polar orthorhombic (Pca21) HfO2 with La on 6.25% of the cation sites and compensating vacancies on 1.56% of the O sites, (111) film at -1% biaxial strain, one quasi-random Hf30La2O63 cell, single domain, axis 1 the long one and 3 along the polarization as counted from fluorite by r²SCAN+rVV10 => clamped-ion piezoelectric constant e33 0.59 C/m², internal-strain part of the piezoelectric constant e33 -2.14 C/m², clamped-ion elastic constant C33 447 GPa
tetragonal (P42/nmc) Hf0.5Zr0.5O2 with Ca on 3.12% of the cation sites, compensating vacancies on 1.56% of the O sites and uncompensated vacancies on 3.12% of the O sites, stress-free, one quasi-random Zr16Hf15CaO61 cell by r²SCAN+rVV10 => mean Bader charge of Ca 1.58 e, mean Bader charge of Hf 2.73 e, mean Bader charge of Zr 2.55 e, mean Bader charge of O -1.37 e
wurtzite Al$_{0.75}$Sc$_{0.25}$N with Be on 12.5% of the cation sites and compensating vacancies on 4.17% of the N sites, unstressed, disorder represented by a single Al$_{30}$Sc$_{12}$Be$_6$N$_{46}$ quasirandom cell by r²SCAN+rVV10 => longitudinal sound speed along c at open circuit 8.21 km/s
gas-phase reaction Sc(N(CH3)2)3 → ScH(N(CH3)2)2 + CH3NCH2 by optB88-vdW//PBE0-D3(BJ) (remark: not checked against measurements) => reaction enthalpy at 298 K 186.4 kJ/mol
the reaction HCOOH* → HCO* + OH* on Ru(0001) precovered with 1.3 PhEt per nm², 1.59 nm² cell, PhEt: ethylbenzene by harmonic transition-state theory on optB88-vdW//rev-vdW-DF2 (remark: the same calculation in rev-vdW-DF2 missed its lab check on clean surfaces' barriers; any barrier to entering the layer is left out) => log10 of the reaction probability per collision from the gas (300 °C, if the layer doesn't block it) 0.0
gas-phase reaction Ag(guan) → Ag + guan, guan: N,N'-diisopropyl-2-dimethylamidoguanidinato by CCSD(T)//PBE0-D3(BJ) (remark: not checked against measurements; the program warned about an electronic state) => bond dissociation enthalpy at 298 K 219.6 kJ/mol
rock-salt NTi (Fm$\bar{3}$m, #225), H$_{i}$ diffusion, path: the lowest for long-range travel by DFT-r2SCAN (remark: a rival form or path lies close; not checked against measurements) => migration volume (positive if pressure raises the barrier) 0.1 Å³, slope of the migration barrier with tensile biaxial strain in the (001) plane -4 meV/%, slope of the migration barrier with tensile strain under uniaxial stress along [100] -2 meV/%
HfZrO4 (P-1), B on Zr's site, an ordered alloy by DD-RSH-CAM (remark: this method missed its lab check) => transition level above valence band (+3/0) 1.70 eV, transition level below conduction band (+3/0) 4.82 eV, transition level above valence band (0/-1) 1.74 eV, transition level below conduction band (0/-1) 4.78 eV
alpha-quartz SiO2 (P3221), interstitial C by G0W0 from r²SCAN + r²SCAN relaxation energies (remark: a lower state may be missing; the host's gap may be too narrow; not converged with the cell's size; not checked against measurements) => transition level above valence band (+2/0) 3.83 eV, transition level above valence band (0/-1) 6.68 eV, transition level above valence band (-1/-2) 8.11 eV
bare W(110), reaction Mo(PhEt)2 → C16H19Mo* + H* (by C-H scission; Mo(PhEt)2 = bis(ethylbenzene)molybdenum) at a full inhibitor layer of trimethoxy(propyl)silane (bound by Si(nPr)(OMe)3 → SiC5H13O2* + CH2O* + ½ H2; 2.0 per nm²), less one molecule per cell,, 1.48 nm² cell, gas at 10 Pa by transition-state theory on rev-vdW-DF2//r²SCAN+rVV10 (remark: not checked against measurements; from a constrained structure, not a true saddle; the reference layer relaxed to a lower form; with estimated vibrations) => log10 of the net rate per site in s⁻¹, ignoring competing reactions (150 °C) 4.2, log10 of the net rate per site in s⁻¹, ignoring competing reactions (250 °C) 4.1, log10 of the net rate per site in s⁻¹, ignoring competing reactions (350 °C) 4.1
c-In$_2$O$_3$, Sc substitutional on In, In site type: 6 × O at mean 2.19 Å, spin polarization 1 μB at q = +1 and 0 μB at q = 0 by DFT-HSE06 (remark: from an extrapolated curve; such barriers missed their lab check, and real ones can be far lower) => Marcus capture barrier (electron capture at charge +1) 0.57 eV
pseudomorphic Ru film on Nb(100) by RPBE (remark: the same calculation in r2SCAN+rVV10 missed its lab check on wetting) => energy per atom to add monolayer 1 from the unstrained bulk metal (negative if it wets) -0.61 eV, energy per atom to add monolayer 2 from the unstrained bulk metal 0.85 eV, energy per atom to add monolayer 3 from the unstrained bulk metal 0.59 eV, change in surface energy from the first monolayer, against the bulk metal -0.88 J/m², binding energy per atom of the first monolayer against free atoms (positive if bound) 6.59 eV, energy per atom to bury the first monolayer under the substrate's top layer 0.37 eV
HCl adsorbed on a bare anatase TiO$_2$(001) slab, coverage 0.78 per nm², reacted: split into Cl (on Ti) and H (on O), 1 Cl-H bond opened by RPBE-D3//r²SCAN+rVV10 (remark: not checked against measurements; the real surface's reconstruction is left out; other products may be lower) => reactive adsorption energy from the gas (negative if exothermic) -1.95 eV
SiC/NiSi(010) interface with a thin melt-quenched SiC layer on MnP-type NiSi, 44×10¹⁴ atoms/cm² in the layer, 2-sample average, 114 Å² lateral cell by DFT-r2SCAN (remark: not checked against measurements; a learned potential made the layer) => fraction of reflected electrons that keep their in-plane wavevector 0.34, fraction of electrons reflected into another band 0.63
monoclinic GaInO$_4$Zn (P2/m, #10), Os substitutional on Ga, cation-ordered structure, total magnetic moment 2 μB for q = +1 and 3 μB for q = 0 by DD-r²SCAN => transition level above valence band (+1/0) 3.22 eV, transition level below conduction band (+1/0) 0.86 eV
Cr2B (I4/mcm), r2SCAN structure by r²SCAN + Boltzmann transport with a constant mean free path (remark: this method missed its lab check; the lattice has imaginary phonons at 295 K in one or more functionals; a component's sign depends on the scattering that is assumed; so anisotropic that a polycrystal's value can lie far from the mean) => ordinary weak-field Hall coefficient at 295 K (negative if electron-like) (field along a) -2.45 ×10⁻¹⁰ m³/C, ordinary weak-field Hall coefficient at 295 K (negative if electron-like) (field along c) 0.189 ×10⁻¹⁰ m³/C, ordinary weak-field Hall coefficient at 295 K (negative if electron-like) (averaged over directions) -1.57 ×10⁻¹⁰ m³/C
amorphous HfO2 with 6.7 OH per nm², reaction O-H* + HfCp2Me2 → O-Hf(C5H5)2Me* + CH4 (HfCp2Me2 = bis(cyclopentadienyl)dimethylhafnium) at a full inhibitor layer of trimethoxy(propyl)silane (bound by Si(nPr)(OMe)3 + H* → SiC5H13O2* + CH4O; 2.5 per nm²), 1.19 nm² cell, gas at 10 Pa by transition-state theory on HSE06-D3(BJ)//r²SCAN+rVV10 (remark: not checked against measurements; from a constrained structure, not a true saddle; one patch of a glass that a learned potential made; with estimated vibrations) => Arrhenius activation energy of the reaction from the adsorbed state (250 °C) 3.70 eV, log10 of the rate constant of the reaction from the adsorbed state in s⁻¹ (250 °C) -24.4, log10 of the reaction probability per collision (250 °C) -36.3
NO adsorbed on Si-terminated tetragonal MoSi$_2$(112), surface cell area 1.24 nm² by optB88-vdW//rev-vdW-DF2 (remark: not checked against measurements) => mean adsorption energy per adsorbate (negative if bound) (0.8 per nm²) -2.59 eV
NH$_3$ on Ir(111) by detailed balance with unit sticking on RPBE//rev-vdW-DF2 (remark: the same calculation in rev-vdW-DF2 missed its lab check on binding energies) => log10 of the desorption rate constant in s⁻¹ (200 °C) 8.8, log10 of the desorption rate constant in s⁻¹ (300 °C) 9.9, log10 of the desorption rate constant in s⁻¹ (400 °C) 10.7
wurtzite AlN (P63mc), P on Al's site, charge +1, spin 1/2, about Cs symmetry, nucleus: P with 4 N at 1.75 to 1.84 Å, part of the defect and with the most spin by DFT-HSE06 (remark: this charge is never the stable one; the isotropic part lacks core polarization) => principal ³¹P hyperfine value (smallest in size) 929 MHz, principal ³¹P hyperfine value (middle in size) 930 MHz, principal ³¹P hyperfine value (largest in size) 1267 MHz
corundum (Al$_2$O$_3$), vacancy on the O sublattice, charge -1, spin 1/2, about C1 symmetry, nucleus: Al with 5 O at 1.89 to 2.04 Å, with the most spin by DFT-HSE06 (remark: this charge is never the stable one) => quadrupole coupling eQVzz/h of ²⁷Al -9.12 MHz, field-gradient asymmetry η 0.41, net spin on the atom (in its Voronoi cell) 0.234 electrons, net s spin on the atom (in its PAW sphere) 0.076 electrons, net p spin on the atom (in its PAW sphere) 0.052 electrons, net d spin on the atom (in its PAW sphere) 0.009 electrons
reaction [Ru(H$_2$O)$_6$]³⁺ + C$_5$H$_7$O$_2$⁻ ⇌ [Ru(C$_5$H$_7$O$_2$)(H$_2$O)$_4$]²⁺ + 2 H$_2$O in aqueous solution, ligand, in any protonation state: acetylacetonate by PBE0-D3(BJ)/SMD//B3LYP-D4 with 12 explicit outer waters (remark: the same calculation in ωB97M-V/SMD missed its lab check; the method's mean absolute error on like measurements is 2.2 log units) => log10 of the binding constant at 25 °C 18.0
gaseous AsI2, name: arsenic diiodide by r²SCAN-D4//ωB97X-D3(BJ) (remark: not checked against measurements; probably a little low, as the bonds to iodine come out too short) => vertical electron affinity 1.75 eV
gaseous CF3O⁺, triplet, much stretched, cation of: trifluoromethoxy radical by ωB97X-D3(BJ) (remark: DFT may falsely share the charge between the ion's pieces) => zero-point energy 0.414 eV, lowest harmonic wavenumber 172 cm-1, highest harmonic wavenumber 1591 cm-1